Task: estimate the AM05 result for L10 NiPt [P4/mmm] (remark: doubtful: it includes the strain energy of another functional's geometry).
Answer: mixing energy relative to Ni and Pt in the Fm-3m structure -71.91 meV atom⁻¹